Task: estimate the r2SCAN meta-GGA result for Sc16O15 (10-14) (R-3m, No. 166) (terminated by Sc8O8 over Sc8O7).
Answer: work function φ 2.47 eV

Q: What does r2SCAN meta-GGA give for Sr6Sc2Al4O15 (100) (C2, No. 5) (terminated by O over SrScO and Al, from the bulk band edges)?
A: The E_vac − E_CBM is 0.22 eV.

Q: What does r2SCAN+U give for schafarzikite-type NiSb2O4 (110) (terminated by O over Sb and O)?
A: The on-site magnetic moment μ of the outermost Ni atoms is 1.69 μ_B.

Q: What does r2SCAN with HSE06 band edges give for a beryllium vacancy in Cu2BeSnSe4 (I-4, No. 82) (remark: further charges may be stable)?
A: The (0/1−) thermodynamic transition level above the valence band edge is 0.08 eV, the (0/1−) thermodynamic transition level below the conduction band edge is 1.12 eV, the (1−/2−) thermodynamic transition level above the valence band edge is 0.41 eV and the (1−/2−) thermodynamic transition level below the conduction band edge is 0.79 eV.

Task: estimate the HSE06 hybrid DFT result for an antimony-on-palladium antisite defect in LaPdSbO6 (P312, No. 149) (remark: further charges may be stable).
Answer: (1+/0) thermodynamic transition level above the valence band edge 2.68 eV and (1+/0) thermodynamic transition level below the conduction band edge 0.87 eV

Task: estimate the r2SCAN meta-GGA result for substitutional nitrogen on the oxygen site adjacent to a gallium vacancy in beta-Ga2O3 (remark: N_O–v_Ga can rearrange into a lower defect).
Answer: metastable (3+/2+) thermodynamic transition level above the valence band edge 1.53 eV, metastable (0/1−) thermodynamic transition level above the valence band edge 2.02 eV, metastable (1−/2−) thermodynamic transition level above the valence band edge 1.88 eV and metastable (2−/3−) thermodynamic transition level above the valence band edge 1.91 eV

Q: What does r2SCAN with HSE06 band edges give for a calcium vacancy in Ca3MgO4 (Cmmm, No. 65) (Wyckoff 2a (0, 0, 0), at the chemical potential limit that most favors the defect) (remark: further charges may be stable)?
A: The E_form (E_F at midgap) is -1.04 eV.

Q: What does r2SCAN meta-GGA give for a neutral O vacancy in Li4Ta3NbO12 (R3) (site 9b at 0.05 0.34 0.61, O-rich)?
A: The defect formation energy is 6.65 eV.

Q: What does r2SCAN meta-GGA give for the (100) surface of MgAg2In (Fm-3m) (ending in half a plane of Ag over MgIn)?
A: The γ_surf is 0.96 J m⁻².

Task: estimate the HSE06 hybrid DFT result for an aluminum vacancy in CaAl4S7 (Pmn21, No. 31) (crystallographic site 4b, atomic coordinates (0.25, 0.84, 0.73)).
Answer: (1−/3−) thermodynamic transition level above the valence band edge 2.68 eV and (1−/3−) thermodynamic transition level below the conduction band edge 1.84 eV

Task: estimate the r2SCAN with HSE06 band edges result for substitutional antimony on the germanium site in La3CuGeS7 (P63, No. 173).
Answer: (1+/0) thermodynamic transition level above the valence band edge 1.59 eV, (1+/0) thermodynamic transition level below the conduction band edge 1.12 eV, (0/1−) thermodynamic transition level above the valence band edge 1.75 eV and (0/1−) thermodynamic transition level below the conduction band edge 0.96 eV

Task: estimate the r2SCAN with HSE06 band edges result for the selenium self-interstitial in La2O2Se (P-3m1, No. 164) (at the defect's most favorable μ limit).
Answer: formation energy at the VBM for charge state +2 2.28 eV, formation energy at the VBM for charge state 0 3.75 eV, formation energy at the VBM for charge state -1 5.12 eV and formation energy at the VBM for charge state -2 6.48 eV

Task: estimate the r2SCAN meta-GGA result for a small electron polaron in Zn3Se2S (Cc, No. 9) (remark: no self-trapped carrier was found).
Answer: E_trap 0.00 eV

Task: estimate the HSE06 hybrid DFT result for interstitial Y in tetragonal YOF (P4/nmm).
Answer: (0/1−) thermodynamic transition level above the valence band edge 5.88 eV and (0/1−) thermodynamic transition level below the conduction band edge 0.75 eV

Task: estimate the r2SCAN+rVV10 result for a neutral boron vacancy in Hg3(BO3)2 (R-3c, No. 167) (B-rich conditions).
Answer: defect formation energy 9.24 eV

Q: What does r2SCAN with HSE06 band edges give for interstitial As in TiAs2O7 (C2/c) (remark: further charges may be stable)?
A: The zero-phonon transition energy for hole capture by the q = +1 defect is 2.37 eV, the lattice reorganization energy λ (h⁺ capture, initial q = +1) is 1.48 eV, the average phonon energy ⟨ħω⟩ for hole trapping at a defect of charge +1 is 45 meV, the lower-bound Huang-Rhys factor for capture of a hole by the defect with charge +1 is 33.1, the classical activation energy for non-radiative capture of a hole by the defect with charge +1 is 0.13 eV and the emission maximum assuming radiative hole capture by a center of charge +1 is 0.89 eV.

Q: What does r2SCAN meta-GGA give for ZrCrSi (100) (Pnma, No. 62) (terminated by Zr over Cr)?
A: The work function φ is 3.07 eV.

Q: What does r2SCAN with HSE06 band edges give for substitutional fluorine on the sulfur site in CuPdSbS3 (P212121, No. 19) (Wyckoff site 4a, x = 0.22, y = 0.13, z = 0.91) (remark: further charges may be stable)?
A: The zero-phonon transition energy for hole capture by the q = -1 defect is 0.86 eV, the lattice reorganization energy λ (h⁺ capture, initial q = -1) is 0.32 eV, the average phonon energy ⟨ħω⟩ for hole trapping at a defect of charge -1 is 9 meV, the lower-bound Huang-Rhys factor for capture of a hole by the defect with charge -1 is 36.5, the classical activation energy for non-radiative capture of a hole by the defect with charge -1 is 0.23 eV and the emission maximum assuming radiative hole capture by a center of charge -1 is 0.54 eV.

Q: What does r2SCAN with HSE06 band edges give for substitutional zirconium on the praseodymium site in NaPrO2 (I41/amd, No. 141) (remark: further charges may be stable)?
A: The zero-phonon transition energy for hole capture by the q = 0 defect is 4.32 eV, the lattice reorganization energy λ (h⁺ capture, initial q = 0) is 1.07 eV, the average phonon energy ⟨ħω⟩ for hole trapping at a defect of charge 0 is 59 meV, the lower-bound Huang-Rhys factor for capture of a hole by the defect with charge 0 is 17.9, the classical activation energy for non-radiative capture of a hole by the defect with charge 0 is 2.48 eV and the emission maximum assuming radiative hole capture by a center of charge 0 is 3.25 eV.

Task: estimate the r2SCAN with HSE06 band edges result for substitutional iron on the zinc site in 8H-ZnS (P63mc, No. 186) (Wyck. 2b, frac. coords. 1/3 2/3 0.12).
Answer: ZPL energy for electron capture by the +1 charge state 2.29 eV, lattice relaxation energy for electron capture by the +1 charge state 0.27 eV, mean phonon energy of the q → q − 1 electron-capture transition with q = +1 36 meV, lower-bound estimate of the Huang–Rhys parameter S for electron trapping in charge state +1 7.5, classical electron capture barrier ΔE_b (initial charge +1) 3.76 eV and PL band maximum ħω_max for radiative capture of a CBM electron in charge state +1 2.02 eV

Task: estimate the r2SCAN with HSE06 band edges result for substitutional silicon on the gallium site in CaGaO(BO3) (Ccc2, No. 37).
Answer: (1+/0) thermodynamic transition level above the valence band edge 5.18 eV and (1+/0) thermodynamic transition level below the conduction band edge 0.68 eV

Task: estimate the r2SCAN meta-GGA result for a silicon-on-nitrogen antisite defect adjacent to an oxygen interstitial in β-Si3N4 (P63/m, No. 176) (remark: Si_N–O_i(+3) can rearrange into a lower defect; the host may rearrange around Si_N–O_i(+3); Si_N–O_i(+1) can rearrange into a lower defect; the host may rearrange around Si_N–O_i(+1); Si_N–O_i can rearrange into a lower defect).
Answer: (3+/1+) thermodynamic transition level above the valence band edge 0.36 eV

Q: What does r2SCAN+U give for a neutral oxygen vacancy in HoCrO4 (I4122, No. 98) (O-rich conditions)?
A: The defect formation energy is 3.96 eV.

Task: estimate the r2SCAN meta-GGA result for the (110) surface of Eu3Al2P4 (C2/c) (ending in AlP over Eu).
Answer: work function φ 2.89 eV